β-Si3N4(0001) with 6.0 NH2 and 6.0 NH per nm², etch step (*N)2(*NH)SnF + H2O(g) → (*N)2SnF(OH)···*NH2 (H2O adding across the Sn-N back bond (to *NH); Sn in place of the reacting Si atom), 1.50 nm² cell
functional: transition-state theory on RPBE//r2SCAN+rVV10
remark: r2SCAN+rVV10 missed its lab check on barriers
log base 10 of the number of barrier crossings per second per open site from the gas at 25 °C and 1 Torr: -12.2
log base 10 of the number of barrier crossings per second per open site from the gas at 250 °C and 1 Torr: -6.3
log base 10 of the number of barrier crossings per second per open site from the gas at 600 °C and 1 Torr: -3.1